Calculated properties

ωB97M-V//ωB97X-D3(BJ) predicts that the gas-phase dissociation BH2(NMe3) → BH(NMe3) + H (remark: not checked against measurements; a ground state's spin is unsure) has a BDE at 0 K of 4.06 eV. B2GP-PLYP-D3(BJ)//ωB97X-D3(BJ) predicts that the gas-phase dissociation Ge(NMe2) → Ge + NMe2 (remark: not checked against measurements; an atom's spin-orbit lowering may be too small) has a BDE at 0 K of 3.27 eV. ωB97M-V//ωB97X-D3(BJ) predicts that the gas-phase dissociation SiH(NEt2)2 → Si(NEt2)2 + H (remark: not checked against measurements) has a BDE at 0 K of 1.78 eV. r2SCAN-D4//ωB97X-D3(BJ) gives the gas-phase dissociation AlH(SiMe3) → AlH + SiMe3 (remark: not checked against measurements) a BDE at 0 K of 1.68 eV. r2SCAN-D4//ωB97X-D3(BJ) gives the gas-phase dissociation TeH(NMe2) → TeH + NMe2 (remark: not checked against measurements) a BDE at 0 K of 1.44 eV. r2SCAN-D4//ωB97X-D3(BJ) predicts that the gas-phase dissociation CF3CH2CH3 → CF3CH2 + CH3 (parent molecule: 1,1,1-trifluoropropane) (remark: not checked against measurements) has a BDE at 0 K of 3.60 eV. CCSD(T)//ωB97X-D3(BJ) predicts that the unimolecular decomposition of ZnH(CF$_{3}$)(g) to Zn(CF$_{3}$)(g) and H(g) (remark: not checked against measurements) has a BDE at 0 K of 3.40 eV. B2GP-PLYP-D3(BJ)//ωB97X-D3(BJ) gives the gas-phase dissociation AlCl2(Me-amd) → AlCl2 + Me-amd (Me-amd: N,N'-dimethylacetamidinato) (remark: not checked against measurements) a BDE at 0 K of 5.44 eV. r2SCAN-D4//ωB97X-D3(BJ) predicts that the gas-phase dissociation CF3OCF=CF2 → CF3O + C2F3 (parent molecule: perfluoro(methyl vinyl ether)) (remark: not checked against measurements) has a BDE at 0 K of 4.47 eV. ωB97M-V//ωB97X-D3(BJ) gives the gas-phase dissociation n-C3F7OCF=CF2 → CF2OCFCF2 + C2F5 (parent molecule: perfluoro(propyl vinyl ether)) (remark: not checked against measurements) a BDE at 0 K of 3.95 eV. r2SCAN-D4//ωB97X-D3(BJ) predicts that the unimolecular decomposition of GeH$_{2}$(C$_{2}$H$_{4}$)(g) to GeH(C$_{2}$H$_{4}$)(g) and H(g) (remark: not checked against measurements) has a BDE at 0 K of 2.82 eV. ωB97M-V//ωB97X-D3(BJ) predicts that the reaction FeF$_{2}$(CO)$_{3}$(g) → FeF$_{2}$(CO)$_{2}$(g) + CO(g) (remark: not checked against measurements) has a BDE at 0 K of 0.23 eV.